DFT results

* Al(CH3)2 adsorbed on Al-terminated Al3Ti(110) precovered with 3.6 CH3CH(CH3)O per nm², 1.4 nm² cell: r2SCAN+rVV10//rev-vdW-DF2 (remark: the same calculation in rev-vdW-DF2 missed its lab check on clean surfaces; the layer rearranges into a higher form than its reference, and a lower one may exist; an adsorbed state may be short-lived) ΔE_f (vs. Al(s), CH4(g), H2(g)) 0.59 eV, ΔΔE_ads vs. clean surface (positive = weaker binding) 0.09 eV
* H adatom on the Al-terminated (10-11) surface of Ni2Al3: r2SCAN+rVV10//rev-vdW-DF2 (remark: the same calculation in rev-vdW-DF2 missed its lab check) formation energy w.r.t. H2 gas -0.48 eV
* Al/Ru-terminated RuAl(110) with adsorbed COH: r2SCAN+rVV10//rev-vdW-DF2 (remark: the same calculation in rev-vdW-DF2 missed its lab check; the slab's lower magnetic state isn't used) formation energy w.r.t. CH4(g) + H2O(g) + H2(g) 0.96 eV
* NH2NH adsorbed on Mo(110) precovered with 1.1 PhMe per nm², 1.75 nm² cell: r2SCAN+rVV10//rev-vdW-DF2 (remark: the same calculation in rev-vdW-DF2 missed its lab check on clean surfaces) formation energy referenced to gas-phase NH3 and H2 -0.20 eV